Computed values

Compound, Space group, Case, Functional, Remark, Result
BaPbI, #166, +1% uniaxial strain along [11-20], MACE-MPA-0+D3(BJ) (machine-learned potential), -, "energy relative to the unstrained cell 0.260 meV/atom; uniaxial stress, positive in tension 0.197 GPa"
RbMgBi, P4/nmm, -1.5% biaxial strain in the (110) plane, PET-OMat-S (machine-learned potential), -, "energy relative to the unstrained cell 1.978 meV/atom; mean in-plane stress, positive in tension -0.595 GPa"
2H-ScCuO2, -, -1% uniaxial strain along [0001], PET-OMat-S+D3(BJ) (machine-learned potential), -, "energy relative to the unstrained cell 1.241 meV/atom; uniaxial stress, positive in tension -3.142 GPa"
KInS, P21/m, +1% biaxial strain in the (001) plane, OFR2, -, "energy relative to the unstrained cell -0.454 meV/atom; mean in-plane stress, positive in tension 0.252 GPa"
orthorhombic SiS2, -, -0.5% uniaxial strain along [100], rev-vdW-DF2, -, "energy relative to the unstrained cell 0.023 meV/atom; uniaxial stress, positive in tension -0.025 GPa"
hexagonal ZnSe, -, +1% uniaxial strain along [11-20], Stillinger-Weber (force field), -, "energy relative to the unstrained cell 0.537 meV/atom; uniaxial stress, positive in tension 0.784 GPa"
HgTe, #154, "+2% biaxial strain in the (11-20) plane, other dimensions held", PET-OMAD-S (machine-learned potential), -, "energy relative to the unstrained cell 5.065 meV/atom; mean in-plane stress, positive in tension 1.278 GPa"
Ruddlesden-Popper Ba2ZrO4, I4/mmm, -1% uniaxial strain along [100], r2SCAN, -, "energy relative to the unstrained cell 1.208 meV/atom; uniaxial stress, positive in tension -2.095 GPa"
TaRu5Si4, #123, -0.75% biaxial strain in the (110) plane, GAM, doubtful, energy relative to the unstrained cell 2.507 meV/atom
3C-SiC, #216, +0.5% biaxial strain in the (111) plane, EDIP (force field), -, "energy relative to the unstrained cell 0.819 meV/atom; mean in-plane stress, positive in tension 2.515 GPa"
ordered AlP0.5Sb0.5, #160, +1.5% uniaxial strain along [0001], MACE-MPA-0 (machine-learned potential), -, "energy relative to the unstrained cell 1.744 meV/atom; uniaxial stress, positive in tension 1.488 GPa"
Ag2Cu2TiTe4, #121, +1.5% biaxial strain in the (001) plane, PET-MAD-S 1.6 (machine-learned potential), -, "energy relative to the unstrained cell 2.057 meV/atom; mean in-plane stress, positive in tension 0.813 GPa"
Cu3Au-type NbIr3, -, +3% uniaxial strain along [111], PET-OMAD-S (machine-learned potential), -, "energy relative to the unstrained cell 21.73 meV/atom; uniaxial stress, positive in tension 15.45 GPa"
ordered AlP0.5As0.5, #156, -1.2% biaxial strain in the (0001) plane, PBEsol, -, "energy relative to the unstrained cell 3.517 meV/atom; mean in-plane stress, positive in tension -2.158 GPa"
HfSnO4, #65, "+1% biaxial strain in the (001) plane, other dimensions held", PBEsol, -, "energy relative to the unstrained cell 3.035 meV/atom; mean in-plane stress, positive in tension 4.141 GPa"
ordered AlAs0.2Sb0.8, #160, +2% uniaxial strain along [1-100], r2SCAN, -, "energy relative to the unstrained cell 3.091 meV/atom; uniaxial stress, positive in tension 1.766 GPa"
MgGaAlSeS2Te, #1, +0.8% biaxial strain in the (001) plane, r2SCAN, -, "energy relative to the unstrained cell 0.454 meV/atom; mean in-plane stress, positive in tension 0.350 GPa"
KGaSnS4, #82, -0.75% biaxial strain in the (001) plane, TM, -, "energy relative to the unstrained cell 0.713 meV/atom; mean in-plane stress, positive in tension -0.476 GPa"
ordered Sn0.5Ge2.5N4, #216, +1.6% biaxial strain in the (001) plane, LDA, -, "energy relative to the unstrained cell 5.609 meV/atom; mean in-plane stress, positive in tension 5.419 GPa"
Sr3Ca3GeO8, #12, -1.5% biaxial strain in the (001) plane, PBEsol, -, "energy relative to the unstrained cell 5.188 meV/atom; mean in-plane stress, positive in tension -3.795 GPa"
Ba3Lu4O9, #146, +1.2% biaxial strain in the (10-10) plane, PBEsol, -, "energy relative to the unstrained cell 3.077 meV/atom; mean in-plane stress, positive in tension 2.558 GPa"
4H-Ge, -, "-2.4% uniaxial strain along [11-20], other dimensions held", r2SCAN+D3(BJ), -, "energy relative to the unstrained cell 6.828 meV/atom; uniaxial stress, positive in tension -4.097 GPa"
SiGe, P63mc, +1% biaxial strain in the (10-10) plane, LDA, -, "energy relative to the unstrained cell 2.419 meV/atom; mean in-plane stress, positive in tension 1.862 GPa"
TaW3Mo4, Pmmm, +0.75% biaxial strain in the (100) plane, r2SCAN, doubtful, energy relative to the unstrained cell 3.344 meV/atom